Simulation summary

According to GGA-PBEsol, Au2AlGaSSe3 [P1] has a Hill shear modulus of 15.50 GPa, a Young's modulus (Voigt–Reuss–Hill average) of 42.02 GPa, a highest zone-center phonon frequency of the computed cell of 374.4 1/cm, a mixing enthalpy with respect to C2 Au2Ga2SSe3 and C2 Au2Al2SSe3 of 1.175 meV/atom, a νH of 0.355 and a vL (polycrystal) of 3.152 km s⁻¹.
According to MACE-MPA-0 (machine-learned potential), MgTi5Al2 [Cmmm] has a Hill shear modulus of 43.85 GPa, a Young's modulus (Voigt–Reuss–Hill average) of 115.2 GPa, a highest zone-center phonon frequency of the computed cell of 281.6 1/cm, a mixing enthalpy with respect to I4/mmm Ti3Al and I4/mmm Mg3Al of 38.08 meV/atom, a νH of 0.313 and a vL (polycrystal) of 6.478 km s⁻¹.
At the GGA-PBEsol level, Rb2CuBr3Cl [Amm2] (remark: not the ground state) shows a Hill shear modulus of 6.58 GPa, a Young's modulus (Voigt–Reuss–Hill average) of 16.31 GPa, a maximum spin magnetic moment on a single atom of 0.410 Bohr magnetons, a νH of 0.240, a vL (polycrystal) of 2.364 km s⁻¹ and a shear sound speed (polycrystalline) of 1.383 km s⁻¹.
According to GGA-PBEsol, Al5PBi2Sb2 [R3m] has a Hill shear modulus of 27.03 GPa, a Young's modulus (Voigt–Reuss–Hill average) of 69.24 GPa, an elastic constant C11 of 92.17 GPa, an elastic constant C12 of 35.33 GPa, an elastic constant C13 of 28.89 GPa and an elastic constant C33 of 103.8 GPa.
According to SevenNet-0+D3(BJ) (machine-learned potential), SrTaNO2 [P4mm] has a Hill shear modulus of 94.68 GPa, a Young's modulus (Voigt–Reuss–Hill average) of 238.7 GPa, an elastic constant C11 of 361.3 GPa, an elastic constant C12 of 97.74 GPa, an elastic constant C13 of 95.97 GPa and an elastic constant C33 of 228.5 GPa.
According to MACE-MPA-0 (machine-learned potential), AgYZn4 [P6/mmm] has a Hill shear modulus of 30.76 GPa, a Young's modulus (Voigt–Reuss–Hill average) of 79.88 GPa, an elastic constant C11 of 134.2 GPa, an elastic constant C12 of 48.56 GPa, an elastic constant C13 of 41.05 GPa and an elastic constant C33 of 83.10 GPa.
At the MACE-MPA-0 (machine-learned potential) level, Mg2HgSTe2 [Imm2] shows a Hill shear modulus of 14.06 GPa, a Young's modulus (Voigt–Reuss–Hill average) of 37.47 GPa, a νH of 0.332, a vL (polycrystal) of 3.461 km s⁻¹, a shear sound speed (polycrystalline) of 1.735 km s⁻¹ and a θD from the mean sound velocity of 182.9 K.
At the PET-OMAD-S (machine-learned potential) level, Hf2N2Te [P6_3/mmc] shows a Hill shear modulus of 66.62 GPa, a Young's modulus (Voigt–Reuss–Hill average) of 173.4 GPa, an elastic constant C11 of 247.0 GPa, an elastic constant C12 of 131.8 GPa, an elastic constant C13 of 83.79 GPa and an elastic constant C33 of 227.8 GPa.
At the PET-OMAD-S (machine-learned potential) level, ordered In0.5Al0.5Te [I4/mcm] shows a Hill shear modulus of 16.35 GPa, a Young's modulus (Voigt–Reuss–Hill average) of 40.65 GPa, a νH of 0.243, a vL (polycrystal) of 2.907 km s⁻¹, a shear sound speed (polycrystalline) of 1.693 km s⁻¹ and a θD from the mean sound velocity of 182.2 K.
At the vdW-DF2 level, LiAgAl2S4 [I-42m] shows a Hill shear modulus of 22.70 GPa, a Young's modulus (Voigt–Reuss–Hill average) of 59.39 GPa, an elastic constant C11 of 73.74 GPa, an elastic constant C12 of 50.50 GPa, an elastic constant C13 of 37.23 GPa and an elastic constant C33 of 69.22 GPa.
According to PET-MAD-S 1.6 (machine-learned potential), VTa2N3 [R32] has a Hill shear modulus of 216.2 GPa, a Young's modulus (Voigt–Reuss–Hill average) of 535.3 GPa, an elastic constant C11 of 609.8 GPa, an elastic constant C12 of 211.0 GPa, an elastic constant C13 of 166.3 GPa and an elastic constant C33 of 765.0 GPa.
According to MACE-MPA-0 (machine-learned potential), Y4Co4InGa [C2/m] has a Hill shear modulus of 38.89 GPa, a Young's modulus (Voigt–Reuss–Hill average) of 100.8 GPa, a highest zone-center phonon frequency of the computed cell of 206.2 1/cm, a mixing enthalpy with respect to Immm Y2Co2Ga and Immm Y2Co2In of 6.345 meV/atom, a νH of 0.296 and a vL (polycrystal) of 4.473 km s⁻¹.